formula, symmetry, method, MFP above which phonons contribute half of κL at 300 K from the Boltzmann transport equation with r²SCAN+U [nm], r2SCAN+U BTE 4ph share of heat-carrying phonon scattering at T = 300 K [%]
BaMnFeF7, P21/c, r2SCAN+U, 6.6, 14.4